{"formula": "monoclinic HfO2", "case": "carbon–zirconium complex (CO–ZrHf), charge -1, spin 1/2, on the O site with 4 Hf at a mean 2.20 Å, about C1 symmetry, nucleus: O with 3 Hf at 2.04 to 2.15 Å, 2.92 Å from the atom with the most spin", "xc": "HSE06", "remark": "this charge is never the stable one", "¹⁷O HFC principal value Aii (lowest in magnitude) [MHz]": -3.75, "¹⁷O A-tensor eigenvalue of intermediate magnitude [MHz]": -3.86, "largest-magnitude principal value of the ¹⁷O hyperfine tensor [MHz]": -15.1, "core-polarization contribution to the ¹⁷O isotropic hyperfine coupling constant [MHz]": 2.92}